According to harmonic transition-state theory on optB88-vdW//rev-vdW-DF2, CH3OH* → CH3O* + H*, Ru(10-15), 2.4 Me-amd nm⁻² precoverage (1.69 nm² cell, Me-amd: N,N'-dimethylacetamidinate) (remark: the same calculation in rev-vdW-DF2 missed its lab check on clean surfaces' barriers) has a log10 of the rate constant of the forward reaction in s⁻¹ at 200 °C of 7.9, a log10 of the rate constant of the forward reaction in s⁻¹ at 300 °C of 8.8, a log10 of the rate constant of the forward reaction in s⁻¹ at 400 °C of 9.4 and a log10 kb (s⁻¹ per site, unit coverages) at 300 °C of 4.8.
At the harmonic transition-state theory on optB88-vdW//rev-vdW-DF2 level, the reaction Al(CH3)2Cl2* + RuCl3* → Ru(CH3)Cl3* + Al(CH3)Cl2* on Al/Ru-terminated RuAl(110) (remark: the same calculation in rev-vdW-DF2 missed its lab check on barriers; a bond is so stretched that an adsorbate may be little more than its pieces; close to its periodic image, so may depend on the cell's size; only an estimate, as no saddle converged) shows a log10 of the forward reaction rate per site in s⁻¹ at unit coverages and 200 °C of 11.7, a log10 of the forward reaction rate per site in s⁻¹ at unit coverages and 300 °C of 11.6 and a log10 of the forward reaction rate per site in s⁻¹ at unit coverages and 400 °C of 11.6.
According to harmonic transition-state theory on r²SCAN+rVV10//rev-vdW-DF2, the reaction Ni(EtCp)* + H* → Ni* + EtCpH* on Al-terminated NiAl(100) (EtCpH: 1-ethylcyclopentadiene) (remark: the same calculation in rev-vdW-DF2 missed its lab check on barriers; the saddle is only one stage's, and another may be higher; DFT didn't follow the whole path; the saddle is mainly another motion than the bond's breaking) has a log10 of the forward reaction rate per site in s⁻¹ at unit coverages and 200 °C of -12.1, a log10 of the forward reaction rate per site in s⁻¹ at unit coverages and 300 °C of -8.1, a log10 of the forward reaction rate per site in s⁻¹ at unit coverages and 400 °C of -5.2 and a log10 kb (s⁻¹ per site, unit coverages) at 300 °C of -0.8.
At the harmonic transition-state theory on rev-vdW-DF2 level, the reaction N2H4* → 2 NH2* on Mo(321) precovered with 2.7 CH2CHCH2 per nm² (1.11 nm² cell) (remark: this method missed its lab check on clean surfaces' barriers; the layer rearranges into a higher form than its reference, and a lower one may exist) shows a log10 of the rate constant of the forward reaction in s⁻¹ at 200 °C of 12.8, a log10 of the rate constant of the forward reaction in s⁻¹ at 300 °C of 13.0 and a log10 of the rate constant of the forward reaction in s⁻¹ at 400 °C of 13.1.
According to harmonic transition-state theory on RPBE//rev-vdW-DF2, CHCCCHO* → CHCCCO* + H* on Ir(100) has a log10 of the rate constant of the forward reaction in s⁻¹ at 200 °C of 11.3, a log10 of the rate constant of the forward reaction in s⁻¹ at 300 °C of 11.7, a log10 of the rate constant of the forward reaction in s⁻¹ at 400 °C of 12.1 and a log10 kb (s⁻¹ per site, unit coverages) at 300 °C of 6.2.
According to harmonic transition-state theory on r²SCAN+rVV10//rev-vdW-DF2, the elementary step HfI2* → HfI* + I* at the Hf/N-terminated (100) surface of HfN (remark: the same calculation in rev-vdW-DF2 missed its lab check on barriers; the saddle has no imaginary mode on a rigid slab) has a log10 of the rate constant of the forward reaction in s⁻¹ at 200 °C of 5.0, a log10 of the rate constant of the forward reaction in s⁻¹ at 300 °C of 6.3, a log10 of the rate constant of the forward reaction in s⁻¹ at 400 °C of 7.3 and a log10 kb (s⁻¹ per site, unit coverages) at 300 °C of 10.7.
According to harmonic transition-state theory on r²SCAN+rVV10//rev-vdW-DF2, the elementary step CH3CCC(CH3)O* → CH3CCCCH3* + O* at the Co/Si-terminated (110) surface of CoSi2 (remark: the same calculation in rev-vdW-DF2 missed its lab check on barriers; the saddle has no imaginary mode on a rigid slab) has a log10 of the rate constant of the forward reaction in s⁻¹ at 200 °C of 5.8, a log10 of the rate constant of the forward reaction in s⁻¹ at 300 °C of 6.9, a log10 of the rate constant of the forward reaction in s⁻¹ at 400 °C of 7.6, a log10 kb (s⁻¹ per site, unit coverages) at 300 °C of -1.1 and a log10 of the fraction of gas-phase collisions with the surface that lead to reaction at 300 °C of 0.0.
At the harmonic transition-state theory on r²SCAN+rVV10//rev-vdW-DF2 level, the reaction Zr(Cp)* + H* → Zr* + CpH* on Al-terminated D023-ZrAl3(110) (remark: the same calculation in rev-vdW-DF2 missed its lab check on barriers; a lower minimum lies just before the saddle; only an estimate, as no saddle converged) shows a log10 of the forward reaction rate per site in s⁻¹ at unit coverages and 200 °C of -28.2, a log10 of the forward reaction rate per site in s⁻¹ at unit coverages and 300 °C of -20.9 and a log10 of the forward reaction rate per site in s⁻¹ at unit coverages and 400 °C of -15.9.